- slab model of the antipolar orthorhombic Pbca ZrO$_2$ (201) surface (free-standing, 8 cation layers), indexed with a = 10.1 Å, b = 5.3 Å, c = 5.1 Å, coverage of 3 H$_2$O per 75 Å² on each surface: r2SCAN+rVV10 (remark: not checked against measurements) surface stress along the 5.26 Å cell edge (tensile positive) -0.65 N/m, surface stress τ transverse to the 5.26 Å unit-cell edge (τ > 0 tensile) 2.14 N/m, magnitude of the shear component of the surface stress along the 5.26 Å axis 0.00 N/m